Computed values

| formula | space group | theory | V0 (MLIP-relaxed structure) [Å^3/atom] | ML-potential energy of formation for structures optimised with the same potential [eV/atom] | formation energy with respect to competing phases, with relaxations and energies from the same ML interatomic potential [meV atom⁻¹] |
|---|---|---|---|---|---|
| Ca3Ag2NaO6 | #8 | the learned potential PET-MAD, at its own relaxed structure and not DFT's | 13.44 | -1.880 | 48 |